Calculated properties

At the r2SCAN level, triclinic LiHgAl3Si3O12 (space group P-1) shows an enthalpy of formation of -2.79 eV/atom.